First-principles data

PBEsol predicts that Ga3SbN3As (P3m1, #156) has a density of states within about 0.2 eV of the Fermi energy of 0.233 states/eV per atom, an elastic stiffness constant C11 of 129.1 GPa, an elastic stiffness constant C12 of 80.50 GPa, an elastic stiffness constant C13 of 7.40 GPa, an elastic stiffness constant C33 of 78.81 GPa and an elastic stiffness constant C44 of -6.47 GPa. PET-OMat-S (machine-learned potential) predicts that Fe4Al3Ge (P4/mmm, #123) has a V/N of 11.9 Å³ per atom. BEEF-vdW predicts that Ba2AgAs (Fm-3m) has a bulk modulus B_0 of 30 GPa. HSE06 predicts that LuZrZn6 (P-6m2, #187) has a calculated bandgap energy of 0.00 eV. HSE06 gives AgAl4 (I4/mmm, #139) (remark: doubtful) a density of states within about 0.2 eV of the Fermi energy of 0.331 states/eV per atom. PBEsol gives K2Li2SeTe (P4mm, #99) a G_Hill of 14.35 GPa, a Hill Young's modulus E_H of 35.84 GPa, an elastic stiffness constant C11 of 47.53 GPa, an elastic stiffness constant C12 of 8.75 GPa and an elastic stiffness constant C13 of 16.24 GPa. PBEsol predicts that Pt2Pd2Mg (Immm, #71) has a density of states within about 0.2 eV of the Fermi energy of 1.004 states/eV per atom, a G_Hill of 70.54 GPa, a Hill Young's modulus E_H of 188.4 GPa, a ν (Hill average) of 0.336, a polycrystalline P-wave velocity of 4.525 km s⁻¹ and a polycrystalline transverse sound velocity of 2.249 km s⁻¹. SCAN gives W2NbAl (P42/mmc) (remark: doubtful) a density of states within about 0.2 eV of the Fermi energy of 0.526 states/eV per atom.